Within HSE06 ΔSCF on r2SCAN geometries, an O atom (of a hydroxyl; neighbours Ga at 1.90 Å (which has 4 O), Ga at 2.03 Å (5 O); H at 0.978 Å; 0.98 Å from the defect) at interstitial H (charge +1; as a hydroxyl; nearest metals Ga at 2.3 Å, Ga at 2.4 Å, In at 2.6 Å, Ga at 3.0 Å and Ga at 3.0 Å) in InGaZnO₄ (amorphous, quench rate = 3 K/ps) (remark: a learned potential made the glass; without the cell's charged background, about 0.2 eV higher per unit of positive charge) is found to have a core-level O 1s binding-energy shift (relative to its element's mean in the defect-free film) of 1.35 eV.